formula & system & functional & remark & log10 of the forward rate constant in s⁻¹ (200 °C, per site at unit coverages) & log10 of the forward rate constant in s⁻¹ (300 °C, per site at unit coverages) & log10 of the forward rate constant in s⁻¹ (400 °C, per site at unit coverages) & log10 of the backward rate constant in s⁻¹ (300 °C, per site at unit coverages) \\
\hline
reaction Ru(dmbd)(CO)3* + O* → Ru(CH3C(CH)C(CH2)CH3)(CO)3* + OH* on Ru(10-15) & dmbd: 2,3-dimethylbutadiene & harmonic transition-state theory on r²SCAN+rVV10//rev-vdW-DF2 & the same calculation in rev-vdW-DF2 missed its lab check on barriers; the barrier may be far too high, as the path may not begin at the reactant's lowest pose & -4.5 & -1.4 & 0.8 & -5.7 \\